Simulation summary

PBE run on Zr5CN4 (space group I4/mmm) finished: incompressibility = 244 GPa
PBE run on La4BiSb (space group I4mm), neutral Sb-site vacancy, 30-site supercell finished: density of states within about 0.4 eV of the Fermi energy = 1.344 states/eV per atom